DFT results

compound & system & functional & remark & result \\
\hline
amorphous InGaZnO4 of low density (4.75 g/cm³) & O atom (neighbours Ga at 1.83 Å (which has 4 O), In at 2.08 Å (5 O), Zn at 2.29 Å (5 O); 3.76 Å from the defect) at an O vacancy holding one H (charge -1; as H on metal; the missing O was bonded to 3 In; nearest metals In at 2.0 Å, In at 2.6 Å, In at 2.9 Å, Zn at 3.1 Å and In at 3.6 Å) & LAK ΔSCF on r2SCAN geometries & not checked against measurements; a learned potential made the glass; metals trap two of the electrons, and in HSE06 such forms are almost never as stable as charge +1; without the cell's charged background, about 0.2 eV higher per unit of positive charge & core-level O 1s binding-energy shift (relative to its element's mean in the defect-free film) -0.82 eV \\
a-HfO2/a-Al2O3 interface with a nearby oxygen vacancy & 5.2 Å from interface 2 in a-HfO2, coordinated by 4 Hf & r²SCAN & one site in one model; a metastable level in HSE06; a lower structure may be missing; the same calculation in HSE06 missed its lab check & transition level above valence band of amorphous HfO2 (+2/+1) 3.10 eV \\